Computed values

bare Ag(111), ordered monolayer of the phosphonic acid C6H7O3P (R-PO(OH)2 → RPO3* + H2, R = phenyl), 3.47 molecules per nm², 1 per cell
functional: optB88-vdW on rev-vdW-DF2 geometries
remark: this kind of calculation missed its lab check; such changes were mostly too negative; noisy by about 0.05 eV
work-function modification Δϕ due to the coating: 0.02 eV